aqueous cleavage of the B-O bond of [BF3-OH]⁻ by HF with H3O⁺, 3 further explicit waters, etchant at 1 mol/L, its parts already together, direct path with no adduct / r2SCAN-D4/SMD//B3LYP-D4 (remark: this method missed its lab check) / relative Gibbs energy of the pre-reactive complex (25 °C, separated reactants as zero) -7.2 kJ/mol
a-InGaZnO (In:Ga:Zn = 1:4:1), O atom (bonded to 1 In, 1 Ga and 1 Zn; 3.33 Å from the defect) at interstitial H (charge -1; as H on metal; nearest metals In at 1.9 Å, Ga at 1.9 Å, Zn at 2.6 Å, Ga at 2.8 Å and Zn at 3.1 Å) / DFT-r2SCAN (remark: such values missed their lab check; a learned potential made the glass; usually not the lowest form at this charge; includes a lasting rearrangement of the glass) / electric quadrupole coupling constant C_Q of the O-17 nucleus 5.21 MHz / asymmetry parameter η of the electric field gradient tensor 0.49
magnesium oxide (space group Fm$\bar{3}$m, no. 225), Li-H pair (Li$_{\mathrm{Mg}}$–H$_{\mathrm{i}}$), charge 0, atom: Mg with 1 H at 1.99 Å and 6 O at 1.99 to 2.24 Å, 2.0 Å from the defect / DFT-r2SCAN / QTAIM atomic charge of Mg in the ground state 1.66 e / Bader charge difference Δq of Mg (defective minus pristine crystal) -0.01 e
bare AlN(10-10), ordered monolayer of the alcohol C4H10O (R-OH → RO* + H*, R = butyl, H* on a surface anion) / r2SCAN+rVV10 on rev-vdW-DF2 geometries (remark: not checked against measurements; a small difference, which magnifies errors) / grafting energy per additional molecule between grafting densities of 2.59 and 3.24 nm⁻² (negative = favourable) -4.4 eV / grafting energy per additional molecule between grafting densities of 3.24 and 4.32 nm⁻² (negative = favourable) -2.9 eV